First-principles data

Within DFT-r2SCAN, Sn2GeSi (space group C2) (-1.2% uniaxial strain along [100]) is found to have a calculated smallest valence-to-conduction band gap at the same k-point of 0.305 eV. Within AK13, RbMgCl3 (space group Pm-3m) is found to have a calculated smallest valence-to-conduction band gap at the same k-point of 7.070 eV.